First-principles data

PBEsol on r2SCAN geometries predicts that an extra Ir atom in organosilicate glass (SiCOH) with CH2 as a quarter of its bridges (charge 0, mean over cells) (remark: not checked against measurements; the glass is a bond-switching model; a saddle is unconfirmed; a lower path may be missing) has an activation barrier for moving 10 Å from the ground-state site of 3.32 eV.
ωB97X-D3(BJ) gives the gas-phase ligand metathesis of bis(cyclopentadienyl)dihydridomolybdenum with TiCl4 giving chlorobis(cyclopentadienyl)hydridomolybdenum and TiHCl3 an entropy of reaction at 298 K and 1 bar of 18.7 J/(mol K) and a zero-point energy difference (products minus reactants) of -1.8 kJ/mol.
r2SCAN+rVV10 gives the band of the symmetric C-H stretch of CH2 bonded to C and N (2 modes per cell) at the reacting site before the step O-H* + (O)2Hf(NEtMe)2* → (O)3Hf(NEtMe)* + HNEtMe (earlier: Hf(NEtMe)4 binds at O-H and loses NEtMe as HNEtMe, then the grafted group loses NEtMe as HNEtMe to another O-H) on amorphous SiO2 with 4.1 OH per nm² (1.5 nm² cell) (remark: one small patch, and a learned potential made the glass) a bond length averaged over the stretching bonds of 1.101 Å and an axial component of the bond's Cartesian interatomic force constant of 27.5 eV/Å².
optB88-vdW on rev-vdW-DF2 geometries gives an ordered monolayer of the phosphonic acid C12H24F3O3P (R-PO(OH)2 → RPO3H* + ½ H2, R = 12,12,12-trifluorododecyl) on bare Ag(111) substrate (4.63 molecules per nm², 1 per cell) (remark: not checked against measurements; noisy by about 0.05 eV) a work function Φ of the uncoated substrate of 4.80 eV.
ωB97M-V/SMD//B3LYP-D4 predicts that the first transition state in the aqueous cleavage of the Si-P bond of SiH2(OH)-PH2 (a cluster model of phosphorus-doped silicon) by HF with H3O⁺ (3 further explicit waters, etchant at 1 mol/L, its parts already together, associative path; at this point: Si-F forms and 2 H transfers) has a WBI(Si–P_leaving) of 0.94, an IAO net charge q(Si) of the central atom of 1.00 e, an IAO atomic charge on the departing P atom of -0.17 e and a Wiberg bond order of the Si–F bond being formed of 0.22.
RPBE predicts that a single Co adatom on Cu(1 ML, pseudomorphic)/Pt(111) (remark: not checked against measurements; it's partly embedded in the top layer; the added element's arrangement is assumed) has an Ea for hopping along the fast-diffusion direction of 0.050 eV and an E_exch, barrier for swapping with a top-layer atom of 0.174 eV.
r2SCAN+rVV10 gives a freestanding (010)-oriented HfO2 thin film 2 cation layers thick, cut from the ferroelectric orthorhombic Pca2_1 phase (polar axis c, with 2 H2O taken up on each face per 26 Å² cell) (remark: this method missed its lab check) a surface energy (mean of both faces, relative to the crystal and free H2O at 0 K) of -0.1 J/m2.
LDA predicts that rutile-type TiO2 with 1 Zn and 2 Ta substituted on the Ti sublattice per 16-formula-unit cell (lowest arrangement found, stress-free, space group Cm, the ideal rutile cell's axes a ≤ b) (remark: not checked against measurements; the rutile cell can't hold a distortion that may lower it) has a lattice parameter along the a axis of 4.582 Å, a b-axis length of 4.582 Å, a lattice parameter c of 2.941 Å and a volume per f.u. of 30.87 Å³.
LAK on r2SCAN geometries predicts that a Zn atom (bonded to 4 O; 2.66 Å from the defect) at an O vacancy (charge +2; the missing O was bonded to 1 In, 1 Ga and 1 Zn; nearest metals Zn at 2.7 Å, Zn at 2.7 Å, Ga at 2.8 Å, In at 3.1 Å and Ga at 3.6 Å) in amorphous indium gallium zinc oxide with an atomic ratio of In:Ga:Zn = 2:1:2 (remark: such values missed their lab check; a learned potential made the glass; includes a lasting rearrangement of the glass) has a ⁶⁷Zn quadrupole coupling C_Q (eQV_zz/h) of 47.6 MHz.
PBEsol predicts that S on N's site next to a vacancy of N in BN (F-43m) (in the lowest form on its migration path) (remark: the pair may not be bound; not checked against measurements) has a lowest principal value of the elastic dipole tensor for q = +2, EF = E_VBM (positive = expansive) of 11.4 eV, a second-largest principal value of the elastic dipole tensor Pij at q = +2 with the Fermi level at the valence band edge (positive sign for expansion) of 23.8 eV and a largest principal value of the elastic dipole tensor in charge state +2 with the Fermi level at the VBM (positive for lattice expansion) of 25.3 eV.
HSE06 on r2SCAN geometries predicts that a Ga atom (bonded to 4 O; to 5 O without the defect; 3.90 Å from the defect) at an O vacancy with one H 2.1 Å away (charge -1; as H on metal; the missing O was bonded to 3 Ga; the metals nearest to the vacant site are Ga at 1.5 Å, Ga at 1.6 Å, Ga at 2.1 Å, Ga at 3.2 Å and Zn at 3.3 Å) in a-Ga-Zn-O (cation ratio Ga:Zn = 5:1) (remark: such values missed their lab check; a learned potential made the glass; metals trap two of the electrons; the sign means little, as η is near 1) has a ⁷¹Ga quadrupole coupling constant (C_Q) of -19.2 MHz.
r2SCAN ΔSCF on r2SCAN+rVV10 geometries predicts that an N atom (bonded to 2 C and Ta, and to Al of the surface; N-C 1.49 Å, N-Ta 2.22 Å, N-surface Al 1.99 Å) of intact adsorbed Ta(NMe2)5 on clean α-Al2O3(0001) (coverage 0.73 per nm²) (remark: not checked against measurements; partly dissociated, with a bond stretched by over 18%; at best metastable, as a reacted form is lower) has a core-level N 1s binding-energy shift relative to N bonded to 2 C and Ta in gaseous Ta(NMe2)5, a mean over 5 such atoms of 1.39 eV, an initial-state contribution to the N 1s core-level binding-energy shift relative to N bonded to 2 C and Ta in gaseous Ta(NMe2)5, averaged over 5 such atoms of 2.04 eV and a final-state effect in the N 1s core-level binding energy shift with respect to N coordinated to 2 C and Ta in gas-phase PDMAT, averaged over 5 such atoms of -0.65 eV.
HSE06 predicts that Bi on P's site in InAlP2 (P-4m2) has a nearest-neighbour Bi–Al distance, charge state +1 of 2.67 Å, a Bi off-site displacement, q = +1 of 0.08 Å, a nearest-neighbour Bi–Al distance, charge state 0 of 2.64 Å and a Bi off-site displacement, q = 0 of 0.01 Å.
DD-r2SCAN gives Ir on Zn's site in wurtzite ZnO (P63mc) (net spin 1 μB at charge +2 and 2 μB at charge +1) (remark: such values missed their lab check) a vertical luminescence energy for conduction-band electron capture, initial defect charge +2 of 0.42 eV, a vertical defect-to-conduction-band transition energy, initial charge +1 of 2.64 eV, an Eem for hole capture at q = +1 (vertical, if radiative) of 0.71 eV and an optical ionization energy (vertical) for hole detrapping from charge +2 of 2.93 eV.
r2SCAN+rVV10 gives Zn-Zr co-doped wurtzite AlN with 8.33% Zn and 8.33% Zr on the cation sites ((0001) film at -1% biaxial strain, one quasi-random Al40Zn4Zr4N48 cell, uniform polarization reversal through the layered hexagonal structure) a volume per cation site at the transition state of 19.59 Å³, a transition-state c/a ratio of 1.471 and a theoretical E_gap (at the transition state) of 2.2 eV.
HSE06 on r2SCAN geometries gives an H atom (neighbours Ga at 1.57 Å (which has 3 O), Zn at 1.77 Å (4 O); nearest O at 2.52 and 2.57 Å) at an O vacancy holding one H (charge -1; as H on metal; the missing O was bonded to 1 In, 1 Ga and 2 Zn; nearest metals Ga at 1.8 Å, Zn at 2.1 Å, In at 2.4 Å, Zn at 2.7 Å and Ga at 3.2 Å) in amorphous indium gallium zinc oxide with an atomic ratio of In:Ga:Zn = 3:2:1 (remark: such values missed their lab check, which had only other elements; a learned potential made the glass; it may ionize in a larger cell; metals trap two of the electrons, and in HSE06 such forms are almost never as stable as charge +1) a ²H C_Q of 0.105 MHz and an electric-field-gradient (EFG) asymmetry η of 0.04.
harmonic transition-state theory on RPBE//rev-vdW-DF2 gives the splitting of surface-bound SiH2Cl2 into adsorbed SiHCl2 and one hydrogen adatom on the silicon-terminated (112) face of tetragonal WSi2 precovered with 14.5 oxygen atoms per square nanometer (1.24 nm² cell) (remark: the surface itself rearranges; the layer rearranges into a higher form than its reference, and a lower one may exist; an adsorbed state may be short-lived; the layer rearranges into a lower form than its reference; the layer has a lower arrangement that the search missed; the barrier may be too high, as the path starts above the reactants' lowest state; may include a further rebuilding of the surface) a log10(k_rev/s⁻¹) at 300 °C, per site at unit coverages of -2.7.
r2SCAN+rVV10 on rescaled r2SCAN geometries predicts that boron trapped by the ruthenium vacancy in tetragonal ruthenium(IV) oxide (P4_2/mnm, no. 136) (B next to 3 O) (remark: not checked against measurements; run without spin, though r2SCAN would give the crystal moments) has a binding energy Eb between the vacancy and the B interstitial (zero-point vibrations omitted, positive if binding is favourable) of 3.02 eV and a B–vacancy binding energy (relative to interstitial B, positive for attraction, with r2SCAN ZPE correction) of 3.01 eV.
r2SCAN gives W on Al's site in Ru2Al3 (I4/mmm) (the lowest of the inequivalent sites) (remark: not checked against measurements) a heat of solution of tungsten (references: bulk W and bulk Al) of 0.93 eV.
DD-RSH-CAM gives Er_Zn in cubic ordered Mg0.25Zn0.75Se (P-43m, no. 215) (an ordered alloy) (remark: this method missed its lab check) an upper limit of the stable charge-state range of 1 e and a minimum stable charge q_min of 0.00 e.
r2SCAN gives anatase TiO2 (I41/amd) containing 9.1×10²⁰ cm⁻³ substitutional Hf on Ti sites (3.12% site fraction) (periodic array of neutral dopants, at the undoped r2SCAN lattice, no spin-orbit coupling) (remark: not checked against measurements) a host-core-aligned shift of the valence band maximum (VBM) with doping of -0.010 eV, a remaining spectral weight at the top of the valence band of 99 %, a percentage contribution of hafnium to the valence band maximum (VBM) of 0.2 %, a conduction-band shift ΔEc relative to the undoped crystal, aligned at the host cores of 0.022 eV, an unfolded spectral weight of the conduction band minimum of 97 % and a Hf character of the CBM of 0.5 %.
LC-ωPBE-D3(BJ)/SMD//B3LYP-D4 gives hydrolysis of the Cd–Se bond in the CdSe cluster model Cd(OH)(H2O)2-SeH by H2O in aqueous solution (3 further explicit waters, in pure water, hydrolysis) (remark: this method missed its lab check; the metal has fewer neighbors than in many solids, so may react far more easily than its film; the metal may hold too few waters; ωB97M-V's barriers on metals are below measured ones) a free energy of activation ΔG_act (25 °C, max. rise from reactants or any prior minimum) of 54.5 kJ/mol and a lg(k/s⁻¹) per bond from Eyring theory in pure H2O at 25 °C of 3.2.
HSE06+rVV10 on r2SCAN+rVV10 geometries gives single Cs atom on free-standing monolayer 1H-MoTe2 with one Te of the top layer substituted by O (remark: not checked against measurements) an Ea for penetration of the sheet from above, from the landing site of 6.62 eV and a through-layer migration barrier for an atom landing on the lower face, relative to its landing site of 5.93 eV.
RPBE gives Fe2/Cu(111) (lowest form found, unreacted with the surface) (remark: the same calculation in r2SCAN+rVV10 missed its lab check) a cluster binding energy per atom vs. separated adatoms on the surface (positive = bound) of 0.31 eV, a single-atom removal energy, referenced to an isolated adatom on the surface of 0.62 eV, an energy per atom above the bulk-metal reference of 1.60 eV and a mean adsorption energy per atom relative to free atoms (positive = exothermic) of 2.67 eV.
harmonic transition-state theory on r2SCAN+rVV10//rev-vdW-DF2 predicts that the reaction Mo(CH2CHCH2)Cp(CO)2* + O* → Mo(CH2CHCH2)(CO)2* + cyclo[CH(O)CHCHCHCH]* on Mo(110) precovered with 4.6 O per nm² (1.75 nm² cell) (remark: the same calculation in rev-vdW-DF2 missed its lab check on clean surfaces' barriers; the barrier may be too low, as DFT didn't follow the whole path; DFT didn't follow the whole path; may be too fast, as any rise to the separated fragments isn't counted) has a log10 of the forward rate constant in site⁻¹ s⁻¹ at 200 °C and unit coverages of -28.0, a log10 of the forward rate constant in site⁻¹ s⁻¹ at 300 °C and unit coverages of -20.9 and a log10 of the forward rate constant in site⁻¹ s⁻¹ at 400 °C and unit coverages of -15.9.
HSE06 predicts that Be on Ga's site next to Ge on Ga's site in beta-Ga2O3 (C2/m) (charge +1, spin 1/2, on the Ga site with 4 O at a mean 1.84 Å and the Ga site with 4 O at a mean 1.84 Å, about C1 symmetry, nucleus: Be with 4 O at 1.60 to 1.90 Å, part of the defect, 1.9 Å from the atom with the most spin) has a p contribution to the site's PAW-sphere spin magnetisation of -0.005 electrons.
rev-vdW-DF2 predicts that C diffusion along the coherent interface of Cu(111) with two sheets of h-BN (matched at 1:1 surface cells, rotated by 0°, BN strained by 0.7% and 0.7%) (remark: the same calculation in r2SCAN missed its lab check; an idealized interface) has a segregation energy relative to the most stable site in bulk Cu (negative = favourable) of -0.21 eV.
PBEsol ΔSCF on r2SCAN+rVV10 geometries predicts that a C atom (in C2H5O; bonded to 2 H, O and C) of reacted EtOH (split into C2H5O (on Ti) and H (on Ti)) on adsorbate-free Ti(0001) (coverage 0.84 per nm²) (remark: not checked against measurements; other products may be lower) has a core-level C 1s binding-energy shift (relative to C bonded to 2 H, O and C in gaseous EtOH, after adding the adsorbate-free surface's work function) of -1.29 eV.
DD-r2SCAN gives N on O's site in cubic Y2O3 (Ia-3) (net spin 1 μB at charge +2 and 0 μB at charge +1) (remark: one charge is never the lowest (negative U); the spin is unsure; such barriers missed their lab check, and real ones can be far lower) a ΔEb for electron capture, q = +2 (classical, from potential energy curves along the configuration coordinate) of 1.81 eV and an electron capture barrier from Marcus theory (initial charge state +2) of 1.31 eV.
DD-PBE0 on HSE06 geometries gives As on Ga's site next to Ga on As's site in zinc-blende GaAs (F-43m) (charge +1, spin 1/2, about Cs symmetry, nucleus: Ga with 3 As at 2.43 to 2.48 Å and 1 Ga at 2.49 Å, 2.49 Å from the atom with the most spin, mean of 2 alike) (remark: probably depends on the cell's size; sensitive to the k-mesh; the isotropic part lacks core polarization) a ⁶⁹Ga isotropic hyperfine coupling of 173 MHz and a dipolar hyperfine coupling T(⁶⁹Ga) (A∥ = A_iso + 2T) of 33.6 MHz.
r2SCAN-D4/SMD//B3LYP-D4 gives the reaction of the NH2O⁻ anion with GeH3–SiH3 (model compound for SiGe) that cleaves the Ge–Si linkage in water (3 further explicit waters, etchant at 1 mol/L, direct path with no adduct) (remark: this method missed its lab check) a Gibbs free energy of association of the separated reactants into the reactant complex at 25 °C of 28.1 kJ/mol, a G(intermediate) − G(separated reactants) at 25 °C (bond broken, new group on the center) of 105.9 kJ/mol, a ΔG of TS2 vs. separated reactants (H transfer, 25 °C) of 116.9 kJ/mol and a G(product complex) − G(separated reactants) at 25 °C of 26.4 kJ/mol.
r2SCAN gives an extra Ru atom in amorphous Y2Si2O7 (charge 0, mean over cells) (remark: a learned potential made the glass; a saddle is unconfirmed) a Ru Bader charge, transition-state configuration of migration of 0.02 e and a distortion energy of the amorphous matrix at the saddle point for migration of 2.94 eV.